DFT results

α-cristobalite SiO2(101) with 4.9 single silanols per nm², band of the antisymmetric C-H stretch of CH3 bonded to Al (4 modes per cell) at the reacting site after the step Hf-O-H* + AlMe3 → Hf-O-AlMe2* + CH4 (earlier: HfCl4 binds at O-H and loses Cl as HCl, then H2O replaces the grafted group's Cl with OH, releasing HCl (three times)), 1.6 nm² cell; GGA-PBEsol (remark: the product may have lower forms); average length of the stretching bonds 1.105 Å